compound, space group, theory, remark, E − E(Imma) [meV per atom]
Mg2SnO4, Pbam, LDA, doubtful: it includes the strain energy of another functional's geometry, 24.56
BaSnO3, R-3c, PBEsol, -, 0.06